DFT results

## Ra₄Sr₂Se₅S (C2/m)
DFT (r2SCAN) results
calculated band-gap energy: 2.62 eV

## ZrSn₃Se₈ (R-3m)
rVV10 results
calculated band-gap energy: 0.00 eV

## nickel monoboride (P6₃/mmc)
hybrid DFT (HSE06) results
calculated band-gap energy: 0.00 eV
experiment: NiB (Cmcm): band gap = 0 eV (metallic, no gap)

## EuOH (R-3m)
hybrid DFT (HSE06) results
calculated band-gap energy: 2.46 eV

## YGaCO (R-3m), same cell size and shape as YAlCO
hybrid DFT (HSE06) results
calculated band-gap energy: 1.66 eV

## TaVN₂ (P31m), same cell size and shape as TaNbN₂
hybrid DFT (HSE06) results
remark: doubtful
calculated band-gap energy: 0.34 eV

## MgCd2ZnSe4 (P3m1)
hybrid DFT (HSE06) results
calculated band-gap energy: 1.91 eV

## Ba₃In₂O₅Se (P4/mmm)
DFT-LDA results
calculated band-gap energy: 0.49 eV

## ruthenium (Fmm2)
LAK results
calculated band-gap energy: 0.00 eV
experiment: Ru (hexagonal, P63/mmc): band gap = 0 eV (a metal, no gap)

## CuAlSnSe₄ (I-4), (001) biaxial strain, ε_∥ = +2%, ε_⊥ = 0
LAK results
calculated band-gap energy: 1.13 eV
experiment: unstrained CuAlSnSe4 (tetragonal): band gap = 1.9 eV

## Cu₃AsTe₄ (I-42m), [100] axis strained uniaxially by +1%
hybrid DFT (HSE06) results
calculated band-gap energy: 0.00 eV

## SrPbSSe (R3m), same cell size and shape as BaPbSSe
MN12-SX results
calculated band-gap energy: 2.47 eV

## HfCdNAs (R-3m)
DFT (r2SCAN) results
calculated band-gap energy: 0.00 eV

## RuRh₂ (P-3m1)
HISS results
calculated band-gap energy: 0.00 eV

## Mo₂Co₅NiAl₄ (I4/mmm)
DFT (PBEsol) results
calculated band-gap energy: 0.00 eV

## MnGaP₂O₈ (C2), same cell size and shape as AlGaP₂O₈
r²SCAN+rVV10 results
calculated band-gap energy: 0.54 eV

## Ni₅Pb (R32)
hybrid DFT (HSE06) results
calculated band-gap energy: 0.00 eV

## AgAs2F12 (P-1)
HSE06+D3(BJ) results
calculated band-gap energy: 0.00 eV

## C (Fd-3m), +3% biaxial strain in the (110) plane, other dimensions held
hybrid DFT (HSE06) results
calculated band-gap energy: 5.01 eV
experiment: unstrained C (diamond, Fd-3m): band gap = 5.45 eV

## MgHgO₂ (R-3m)
vdW-DF-C09 results
calculated band-gap energy: 1.69 eV

## Ga₂S₂Se (Cc), (001) plane strained biaxially by -3%
rSCAN results
calculated band-gap energy: 2.12 eV

## Nb₃Te (Pm-3n)
r²SCAN+SOC results
calculated band-gap energy: 0.00 eV
experiment: band gap = 0 eV (A15, a metal, no gap)

## scheelite zirconium germanate, (100) plane strained biaxially by +0.8%
DD-RSH-CAM results
calculated band-gap energy: 7.16 eV

## Ca₄TeSeF₄ (Cmmm), (001) biaxial strain, ε_∥ = +3%, ε_⊥ = 0
hybrid DFT (HSE06) results
calculated band-gap energy: 2.78 eV